Compound & Symmetry & Case & Theory & Remark & Result \\
\hline
CuZnS$_2$ & R3m, no. 160 & (11$\bar{2}$3) facet & r2SCAN & - & specific surface energy 0.59 J m-2 \\
NV⁻ center in diamond & - & - & r2SCAN hyperfine tensor & - & ¹³C anisotropic hyperfine parameter b (C1 site) 28.6 MHz \\
Ra2Rh5B4 & Fmmm & - & r2SCAN & - & E$_f$ -0.41 eV atom⁻¹ \\
NpOSe & P4/nmm, no. 129 & - & r2SCAN & - & Wulff shape elongation 1; fraction of the Wulff shape covered by the predominant {hkl} family 63 %; surface energy weighted by Wulff facet area fractions 0.59 J m-2 \\
MgIn$_2$Se$_4$ & I$\bar{4}$, no. 82 & - & a fit to the RPA's screening (on r2SCAN's bands) & - & screening wave vector 1.16 Å⁻¹ \\
Sc2Ir2Al & C2/c & - & r2SCAN & - & E$_f$ -0.98 eV atom⁻¹ \\
HfGe$_2$N$_4$ & P$\bar{3}$m1, no. 164 & - & HSE06 & - & computed band gap E$_g$ 2.43 eV \\
lithium-doped ZnO with a dopant concentration of 10^19.7 cm⁻³, annealed at 900 °C after growth at 1200 °C, an anion share of 1 and a hydrogen partial pressure of 10^0 bar & - & - & r2SCAN & hydrogen from H2 or its compound with the anion, whichever gives it the lower chemical potential & E$_F$ at 300 K 0.0883 eV; base-10 logarithm of the equilibrium solubility in cm⁻³ 21.08; chemical-potential supersaturation -0.794 eV \\
ThZrO$_2$Se$_2$ & P4mm, no. 99 & - & optB86b-vdW & - & D$_{calc}$ 8.32 g cm⁻³ \\
ThTe2I2 & C2/m & - & r2SCAN+rVV10 & - & computed band gap E$_g$ 0.99 eV \\
Mg2Hf3 & P-3m1 & face: (0 0 1) & r2SCAN, with faces that PET-OMat relaxed and DFT didn't & - & energy of formation for a particle size of 5 nm, from surface slabs optimised solely by an ML potential 0.255 eV atom⁻¹ \\
Y$_2$Al$_2$C$_3$ & R$\bar{3}$m, no. 166 & - & r2SCAN & - & magnetic moment per atom 0.00 μ_B/atom \\
PbHfO$_4$ & Cmmm, no. 65 & - & DD-r2SCANH with spin-orbit coupling & - & DD-r2SCANH minimum direct gap minus fundamental gap 0.00 eV \\
Zn2ScO2N & R3m & - & HSE06+D3 & - & computed smallest direct band-gap energy E$_g$,dir 2.76 eV; D$_{calc}$ 5.39 g cm⁻³; energy relative to competing phases 34 meV/atom \\
Zr$_4$Te$_3$ & C2/m, no. 12 & (10$\bar{1}$) facet & r2SCAN+rVV10 & - & specific surface energy 0.58 J m-2 \\
La$_2$RhSi$_2$ & C2/m, no. 12 & (20$\bar{1}$) facet & r2SCAN & - & E$_{vac}$ − E$_F$ 2.20 eV \\